Simulation summary

We ran the study of doping limits (r2SCAN, against HSE06's band edges) on LiCuGa2S4 in I-4 and found that its n-type Fermi-level pinning position below the conduction band edge is 0.94 eV, its E_F − E_V at the p-type doping limit is 0.18 eV and its lower of the n-type and p-type doping limits is 0.18 eV.
We ran the study of doping limits (r2SCAN, against HSE06's band edges) on Cu4Mo5O17 in P-1 and found that its n-type Fermi-level pinning position below the conduction band edge is 0.69 eV.
We ran the study of doping limits (r2SCAN, against HSE06's band edges) on PbAs2O6 in P-31m and found that its n-type Fermi-level pinning position below the conduction band edge is 1.03 eV and its E_F − E_V at the p-type doping limit is 0.61 eV.
We ran the study of doping limits (r2SCAN, against HSE06's band edges) on MgC2 in P4_2/mnm and found that its n-type Fermi-level pinning position below the conduction band edge is -0.24 eV.
When ZnBe3Te4 in P-43m is calculated with the study of doping limits (r2SCAN, against HSE06's band edges), the n-type Fermi-level pinning position below the conduction band edge is 0.81 eV and the E_F − E_V at the p-type doping limit is -0.78 eV.
When BaCu2SnS4 in P3_121 is calculated with the study of doping limits (r2SCAN+rVV10, against HSE06's band edges), the n-type Fermi-level pinning position below the conduction band edge is 0.35 eV and the E_F − E_V at the p-type doping limit is -0.03 eV.
When BaAgTeF in P4/nmm is calculated with the study of doping limits (r2SCAN+rVV10, against HSE06's band edges), the n-type Fermi-level pinning position below the conduction band edge is 1.409 eV.
When BaCu2SnSe4 in Ama2 is calculated with the study of doping limits (r2SCAN, against HSE06's band edges), the n-type Fermi-level pinning position below the conduction band edge is 0.45 eV and the E_F − E_V at the p-type doping limit is 0.19 eV.